Simulation summary

We ran transition-state theory on optB88-vdW//r²SCAN+rVV10 on the reaction Ta(NtBu)(NMe2)3 → C10H26N4Ta* + H* (by C-H scission; Ta(NtBu)(NMe2)3 = (tert-butylimido)tris(dimethylamido)tantalum) at a full inhibitor layer of butanethiol (bound by BuSH → C4H9* + S* + ½ H2; 2.7 per nm²) on clean (110) facet of W (cell footprint 1.48 nm², gas pressure set to 10 Pa) (remark: not checked against measurements; assumes that the H is carried off; with estimated vibrations) and found that its log10 of the net rate per site in s⁻¹, ignoring competing reactions (150 °C) is -4.4, its log10 of the net rate per site in s⁻¹, ignoring competing reactions (250 °C) is -4.9 and its log10 of the net rate per site in s⁻¹, ignoring competing reactions (350 °C) is -5.2. When the reaction BH3(g) + H* → BH2* + H2(g) (exchange with a surface group; the two bonds swap partners) at a surface Si atom that is rebonded to a step on Si(001)-(2×1):H with rebonded SB steps (cell cross-section 4.73 nm² parallel to the surface) is calculated with r²SCAN+rVV10 (remark: other bonds change too), the zero-point correction to the reaction energy (from the separated reactants to the separated products) is -0.08 eV. We ran ωB97M-V//ωB97X-D3(BJ) on the gas-phase dissociative ionization e⁻ + ZnCl2(thf) → ZnCl(thf) + Cl⁺ + 2 e⁻ (thf: tetrahydrofuran) (remark: not checked against measurements) and found that its thermochemical threshold energy at 0 K is 17.65 eV. When the reaction O-H* + Ru(tmm)(CO)3 → O-Ru(CO)3(tmm·H)* (Ru(tmm)(CO)3 = tricarbonyl(trimethylenemethane)ruthenium) at a full inhibitor layer of bis(dimethylamino)dimethylsilane (bound by SiMe2(NMe2)2 + H* → SiC4H12N* + C2H7N; 2.0 per nm²) on a-TiO2 (4.1 OH/nm²) (cell footprint 1.46 nm²) is calculated with r²SCAN+rVV10 (remark: not checked against measurements; one patch of a glass that a learned potential made), the reaction energy (from the separated reactants to the adsorbed products) is -0.31 eV. When the gas-phase reaction Bi(SiH3)3 → Bi(SiH3)2 + SiH3 is calculated with a collision-limit estimate on PBE0-D3(BJ) (remark: not checked against measurements), the log10 of an upper bound on the high-pressure rate constant in s⁻¹ (200 °C) is -6.1, the log10 of an upper bound on the high-pressure rate constant in s⁻¹ (300 °C) is -1.8 and the log10 of an upper bound on the high-pressure rate constant in s⁻¹ (400 °C) is 1.1. We ran a collision-limit estimate on r²SCAN-D4//PBE0-D3(BJ) on the gas-phase reaction Hf(OMe)3(SMe) → Hf(OMe)3 + SMe (remark: not checked against measurements) and found that its log10 of an upper bound on the high-pressure rate constant in s⁻¹ (200 °C) is -19.4, its log10 of an upper bound on the high-pressure rate constant in s⁻¹ (300 °C) is -12.5 and its log10 of an upper bound on the high-pressure rate constant in s⁻¹ (400 °C) is -7.6. We ran r²SCAN+rVV10 on a surface Hf atom (bonded to 7 O; 1.6 Å below the adsorbate-free surface's top heavy atom) beside intact adsorbed aniline on (-111)-oriented monoclinic HfO2 after surface hydroxylation (2.3 × 10¹⁴ terminal and 2.3 × 10¹⁴ bridging OH groups/cm²) (coverage 0.76 × 10¹⁴ cm⁻²) and found that its shortest bond length Hf-O is 2.09 Å and its longest bond length Hf-O is 2.31 Å. When an O atom (bonded to 3 In; 2.87 Å from the defect) at interstitial H (charge -1; as H on metal; nearest metals Zn at 1.6 Å, In at 2.0 Å, Zn at 2.5 Å, Zn at 2.5 Å and Ga at 3.0 Å) in amorphous form of InGaZnO4 is calculated with HSE06 on r²SCAN geometries (remark: such values missed their lab check; a learned potential made the glass; usually not the lowest form at this charge), the quadrupole coupling C_Q of ¹⁷O is 3.67 MHz. When a N atom occupying a S lattice site in 2H-WS2 in P6_3/mmc is calculated with HSE06 (remark: not checked against measurements), the highest stable charge is 0.00 e and the lowest stable charge is -1 e. When monoclinic (P21/c) HfO2 with Sc on 12.5% of the cation sites and F on 6.25% of the anion sites (stress-free, one quasi-random Hf28Sc4O60F4 cell) is calculated with r²SCAN+rVV10, the mean static permittivity (at fixed strain) is 16.5, the lowest principal static permittivity (at fixed strain) is 14.1, the middle principal static permittivity (at fixed strain) is 17.3 and the highest principal static permittivity (at fixed strain) is 18.1. We ran CCSD(T)//ωB97X-D3(BJ) on the gas-phase DEA reaction CClBr2I + e⁻ → CClBrI⁻ + Br (remark: not checked against measurements) and found that its thermochemical threshold energy at 0 K is -0.10 eV. When the gas-phase ligand exchange CuCl + SiH3N(CH3)2 → Cu(N(CH3)2) + SiH3Cl is calculated with ωB97X-D3(BJ), the Cu-N distance (new bond in the first product) is 1.83 Å, the Cu-N Mayer bond order (new bond in the first product) is 0.94, the Hirshfeld charge on the Cu in the first product is 0.36 e, the Si-Cl distance (new bond in the second product) is 2.05 Å, the Si-Cl Mayer bond order (new bond in the second product) is 1.13 and the Hirshfeld charge on the Si in the second product is 0.34 e.